Computed values

According to DFT-r2SCAN, ScLaGe [P4/nmm] has a CIELAB lightness of 75, a colour parameter a* of -3, a b* of 1 and a CIE 1976 a,b chroma of 3.
According to DFT-r2SCAN, Mg2Pd2Al3 [C2/m] has a CIELAB lightness of 82, a colour parameter a* of 0.00, a b* of 2 and a CIE 1976 a,b chroma of 2.